Computed values

AlCr4LiO8 [F-43m, No. 216] (element: Li) was studied in r²SCAN+U, where its average lithium binding energy Eb equals 4.80 eV atom⁻¹, its mean deinsertion voltage from the starting composition to the Li-free host equals 4.80 V, its relative volume increase over the lattice with all lithium extracted equals 1.5 %, its energy above competing phases after complete Li removal equals 99 meV/atom and its average voltage for full Li extraction equals 4.80 V.